Calculated properties

Q: What does RPBE//rev-vdW-DF2 give for Zn(C2H5)2* → Zn(C2H5)* + C2H5* on Rh(111) (remark: it probably has a faster way to split; no saddle, as the path falls straight to the products; a reactant or product has no intact minimum)?
A: The highest energy on the proposed pathway, relative to the vapor-phase reactant is -0.09 eV.

Task: estimate the optB88-vdW//rev-vdW-DF2 result for the reaction Zn(Me-amd)(C2H5)* → Zn(C2H5)* + Me-amd* on Ru(0001) (Me-amd: N,N'-dimethylacetamidinate) (remark: the same calculation in rev-vdW-DF2 missed its lab check; no saddle, as the path falls straight to the products; a reactant or product has no intact minimum).
Answer: highest energy on the proposed pathway, relative to the vapor-phase reactant -3.26 eV

Task: estimate the optB88-vdW//rev-vdW-DF2 result for breakup of surface-bound Cl2 into 2 adsorbed Cl on NiSi2(111) terminated by Si (remark: the same calculation in rev-vdW-DF2 missed its lab check; no saddle, as the path falls straight to the products; a reactant or product has no intact minimum).
Answer: highest energy on the proposed pathway, relative to the vapor-phase reactant -0.73 eV

Q: What does optB88-vdW//rev-vdW-DF2 give for the reaction Al(CH3)I2* → Al(CH3)I* + I* on Mo(321) (remark: the same calculation in rev-vdW-DF2 missed its lab check; no saddle, as the path falls straight to the products; a reactant or product has no intact minimum)?
A: The highest energy on the proposed pathway, relative to the vapor-phase reactant is -2.99 eV.

Q: What does r²SCAN+rVV10//rev-vdW-DF2 give for the reaction I2* → 2 I* on Ru/Si-terminated CsCl-type RuSi(110) (remark: the same calculation in rev-vdW-DF2 missed its lab check; no saddle, as the path falls straight to the products; a reactant or product has no intact minimum)?
A: The highest energy on the proposed pathway, relative to the vapor-phase reactant is -2.21 eV.

Task: estimate the optB88-vdW//rev-vdW-DF2 result for C2H2* → 2 CH* on C-precovered Ir(111) (3.9 C/nm²) (1.03 nm² surface supercell) (remark: the same calculation in rev-vdW-DF2 missed its lab check on clean surfaces' barriers; the search may have missed a lower arrangement of the layer; the barrier may be far too high, as the top wasn't joined to the reactant; any barrier to entering the layer is left out; no saddle, as the path falls straight to the products).
Answer: highest energy on the proposed pathway, relative to the vapor-phase reactant -1.50 eV

Task: estimate the RPBE//rev-vdW-DF2 result for the reaction SiH2Cl2* → SiH2Cl* + Cl* on Si-terminated C54-TiSi2(111) precovered with 17.6 Ti per nm² (1.36 nm² cell) (remark: the program warned about an electronic state; no saddle, as the path falls straight to the products; a reactant or product has no intact minimum; further bonds break past the saddle).
Answer: highest energy on the proposed pathway, relative to the vapor-phase reactant -0.04 eV

Q: What does RPBE//rev-vdW-DF2 give for the reaction Si3H8(a) → SiH3SiHSiH3(a) + H(a) on IrSi(011), Si termination, b < a < c axis convention (remark: it probably has a faster way to split; no saddle was found on the path; the top lies below the separated reactants or products)?
A: The highest energy on the proposed pathway, relative to the vapor-phase reactant is 0.38 eV.

Q: What does RPBE//rev-vdW-DF2 give for the reaction Al(CH3CH(CH2)CH3)2(Me-amd)* → Al(CH3CH(CH2)CH3)2* + Me-amd* on Al-terminated RuAl(100) (Me-amd: N,N'-dimethylacetamidinate) (remark: no saddle was found on the path; the top lies below the separated reactants or products)?
A: The highest energy on the proposed pathway, relative to the vapor-phase reactant is 0.25 eV.

Q: What does rev-vdW-DF2 give for bond scission in adsorbed Si2H6 to give 2 SiH3* on the Co/Si-terminated surface of CoSi2(110) (remark: this method missed its lab check; it probably has a faster way to split; no saddle was found on the path; a reactant or product has no intact minimum)?
A: The highest energy on the proposed pathway, relative to the vapor-phase reactant is -0.28 eV.

Task: estimate the rev-vdW-DF2 result for the reaction Br2* → 2 Br* on Mo/Si-terminated tetragonal MoSi2(110) (remark: this method missed its lab check; no saddle, as the path falls straight to the products; a reactant or product has no intact minimum).
Answer: highest energy on the proposed pathway, relative to the vapor-phase reactant -3.45 eV

Task: estimate the RPBE//rev-vdW-DF2 result for cyclo[CH2CH2CH2CH2CH2CH2]* ⟶ cyclo[CH2CH2CH2CH2CH2CH]* + H* on Mo5Si3(110) with Si termination (remark: no saddle was found on the path).
Answer: highest energy on the proposed pathway, relative to the vapor-phase reactant 1.58 eV

Q: What does optB88-vdW//rev-vdW-DF2 give for I2* dissociation into 2 I* on the Al/Sc-terminated Al3Sc(111) surface (remark: the same calculation in rev-vdW-DF2 missed its lab check; no saddle, as the path falls straight to the products; a reactant or product has no intact minimum)?
A: The highest energy on the proposed pathway, relative to the vapor-phase reactant is -1.77 eV.

Task: estimate the rev-vdW-DF2 result for the reaction Zn(C2H5)Cl* → Zn(C2H5)* + Cl* on Ni(111) (remark: this method missed its lab check; no saddle, as the path falls straight to the products; a reactant or product has no intact minimum).
Answer: highest energy on the proposed pathway, relative to the vapor-phase reactant -1.71 eV

Task: estimate the optB88-vdW//rev-vdW-DF2 result for breakup of surface-bound Br2 into 2 adsorbed Br on Al3Ti(110) terminated by Al (remark: the same calculation in rev-vdW-DF2 missed its lab check; no saddle, as the path falls straight to the products; a reactant or product has no intact minimum).
Answer: highest energy on the proposed pathway, relative to the vapor-phase reactant -1.87 eV

Task: estimate the optB88-vdW//rev-vdW-DF2 result for the reaction Al(CH3)2F* → Al(CH3)F* + CH3* on W(110) (remark: the same calculation in rev-vdW-DF2 missed its lab check; no saddle, as the path falls straight to the products; the top lies below the separated reactants or products).
Answer: highest energy on the proposed pathway, relative to the vapor-phase reactant -1.91 eV